DFT results

compound	space group	system	experiment	functional	remark	static relative permittivity
trigonal scandium copper aluminum oxide ScCu2AlO4	P-3m1, No. 164	-	-	PBE	-	11.7
monoclinic SnGe2Si3N8	C2, No. 5	-	-	PBEsol	-	11.8
trigonal scandium indium nitride ScInN2	P3m1, No. 156	-	-	PBEsol	-	13.0
orthorhombic SnSiO4	Cmmm, No. 65	(100) plane strained biaxially by +0.8%	-	PBE	-	15.4
tetragonal Ge2CO2	I-4m2, No. 119	(001) plane strained biaxially by +0.5%	-	PBE+D3(BJ)	-	9.2
rock-salt sodium bromide	Fm-3m, No. 225	-	static permittivity = 6.44 (298 K, at 1.6 kHz)	PBEsol	-	6.5
orthorhombic tridymite (silica)	C222_1, No. 20	(001) plane strained biaxially by +0.75%	unstrained SiO2 (phase not stated): static permittivity = 3.9	PBEsol	-	3.9
trigonal zinc silicon nitride	P3m1, No. 156	-	-	PBE	doubtful	11.0
tetragonal SnSiS4	P-4m2, No. 115	-	-	PBE+D3(BJ)	-	10.3
rhombohedral sodium bifluoride	R-3m, No. 166	-	-	PBEsol	-	4.3
cubic BYNO	Fm-3m, No. 225	+1.5% biaxial strain parallel to (110), zero out-of-plane strain	unstrained Ba2YNbO6 (Fm-3m): static permittivity = 33 (at 1 MHz)	PBE	doubtful	136.7
monoclinic GeSiO4	P2, No. 3	-1.5% strain along [001], no Poisson relaxation	-	PBEsol	-	5.6
CdZn3Te4	P3m1	-1.2% biaxial strain in the (0001) plane	-	PBEsol	doubtful	11.2
2H-aluminum nitride	-	-	static permittivity = 8.9 (at 1 GHz)	PBE+D4	-	8.5
zinc-blende cadmium sulfide	F-43m, No. 216	under an applied pressure of 1 GPa	CdS (P63mc) at ambient pressure: static permittivity = 8.9 (300 K)	PBEsol	doubtful	9.8
WMoS3Se	P3m1	-1% biaxial strain in the (0001) plane	-	PBE+D3(BJ)	-	12.8
rock-salt sodium hydride	-	-2.4% axial strain in the [001] direction	-	PBEsol	-	9.3
orthorhombic calcium plumbate	Pbam, No. 55	-	-	PBEsol	-	14.3
cubic sodium thioantimonate	-	shear strain of +4.5% between the [001] and [110] directions	-	PBEsol	-	13.4
rhombohedral lithium copper oxide LiCu3O2	R-3m, No. 166	-	-	PBEsol	doubtful	15.8
Ba2ZrSnO6	Fm-3m	-	-	PBE	-	28.0
GaAl2P3	P3m1	-	-	r²SCAN	-	10.1
InScO3	P3m1	-	-	PBEsol	-	24.3
wurtzite magnesium oxide	-	-	MgO (cubic, Fm-3m): static permittivity = 9.6	PBEsol	-	6.0